Calculated properties

Compound  Space group  System  Theory  Remark  Result  experiment
AgSnSb  F-43m  -  LDA  -  E_f 0.04 eV per atom  -
BiTlNa₂IBr₅  P1  -  PBEsol+D3(BJ)  -  calculated band gap Eg 2.59 eV  -
PdNiV₈  Cmmm  -  PBEsol  doubtful: the cell and its end members may not have kept one structure  ΔE_mix vs. I4/mmm V₄Pd and I4/mmm V₄Ni 14.85 meV per atom  -
LiAlTe2  P-3m1  -  RPA@r²SCAN  -  E_f -0.81 eV per atom  -
InGa  Fd-3m  -  LDA  -  N(E) within ~0.2 eV of EF 0.444 states/eV per atom  -
ordered W₀.₅Mo₀.₅O₃  R3m  under 6 GPa pressure  N12  -  calculated lowest direct bandgap 1.865 eV  -
In₂WTi₃  P4/mmm  -  PBEsol  -  E_f -0.21 eV per atom  -
Ir3Rh  Pm-3m  -  N12  -  minimum optical phonon frequency ω_min at the Γ point (imaginary modes negative) 135.0 cm⁻¹  -
MgCa₂O₃  P3̄m1  -  PBE0  -  calculated lowest direct bandgap 6.637 eV  -
RhRu₆Ti  Fm3̄m  -  PET-OMat-S (machine-learned potential)  -  average volume per atom 14.0 Å^3/atom  -
CaC₂N₂SeS  P1̄  -  MACE-MPA-0+D3(BJ) (machine-learned potential)  -  θD from elastic constants 229.3 K  -
ZnCaO₂  I4₁/amd  -  PBEsol  -  average volume per atom 11.7 Å^3/atom  -
Fr2PtH2  I4/mmm  -  HSE06  -  calculated band gap Eg 2.01 eV  -
ordered Ga₀.₅Al₀.₅N  P2/m  -  evGW@r²SCAN  -  calculated lowest direct bandgap 4.195 eV  -
AlTl₂KF₆  Fm3̄m  -  HSE06  without LO-TO splitting  ω_max(Γ) 560 cm⁻¹  -
Sn₂Ni₃Au₂  R3̄m  -  PBEsol  -  room-temperature resistivity 12.0 micro-ohm cm  -
Zn₂Be₃SeTe₄  R3m  -2.25% [112̄0] uniaxial strain  PBEsol  doubtful  average electronic part of the relative permittivity 7.860; static refractive index n(0) averaged over directions 2.804  -
Lu2Sn2O7  C2/m  -  PBEsol+D3(BJ)  -  E_f -2.54 eV per atom  -
post-perovskite calcium stannate  -  -2% [100] uniaxial strain  r²SCAN  without LO-TO splitting  ω_max(Γ) 696 cm⁻¹  -
marcasite-type ruthenium dinitride  -  -  PET-OMAD-S (machine-learned potential)  without LO-TO splitting  ω_max(Γ) 986 cm⁻¹  -
SnCdAg₂S₄  Pm  -  GAM  -  average volume per atom 27.0 Å^3/atom  -
Zn2SeTe  P3m1  at 0.5 GPa  HISS  -  calculated lowest direct bandgap 1.872 eV  ZnSe0.5Te0.5 (alloy, F-43m) at ambient pressure: band gap 2.3 eV
Ga₄P₂AsSb  Pmm2  -  GFN1-xTB (tight binding)  -  minimum optical phonon frequency ω_min at the Γ point (imaginary modes negative) 44.58 cm⁻¹  -
rhodium (Rh)  P6₃/mmc  -  r²SCAN  -  calculated density 12.44 g cm⁻³; ⟨dNN⟩ 2.687 Å; a 2.690 Å; c lattice constant 8.773 Å; mean distance d_avg of the 12 nearest atoms from the Rh site 2.689 Å  Rh (cubic, Fm-3m): density 12.4 g/cm³
thortveitite-type scandium pyrogermanate  -  -  MACE-MPA-0+D3(BJ) (machine-learned potential)  without LO-TO splitting  ω_max(Γ) 943 cm⁻¹  -
LiSi₂P₃  Imm2  -  HSE06  -  a 3.661 Å; b-axis length 11.24 Å; c lattice constant 5.502 Å; calculated density 2.288 g cm⁻³; ⟨dNN⟩ 2.247 Å; shortest P–neighbor distance in the first coordination shell 2.189 Å  -
SnHfO₄  Cmmm  under 6 GPa pressure  r²SCAN  -  minimum optical phonon frequency ω_min at the Γ point (imaginary modes negative) 103.8 cm⁻¹; average lattice thermal conductivity at 300 K 36.76 W m⁻¹ K⁻¹; average κL at 300 K (isotopically pure) 37.52 W m⁻¹ K⁻¹  -
RhTa  P4/mmm  -  PET-MAD-S 1.6 (machine-learned potential)  -  E_f -0.48 eV per atom  -
ZrLi₂Cs₂Se₄  C222  -  PET-OMAD-S (machine-learned potential)  -  E_f -1.32 eV per atom  -
Hf₂PbSrO₆  Imm2  -  MACE-MPA-0 (machine-learned potential)  -  average volume per atom 14.1 Å^3/atom  -
Mo₂ZrCN₂  Imm2  -  PET-OMat-S (machine-learned potential)  without LO-TO splitting  ω_max(Γ) 671 cm⁻¹  -
AlB₃N₃P  R3m  -  r²SCAN  without LO-TO splitting  ω_max(Γ) 1158 cm⁻¹  -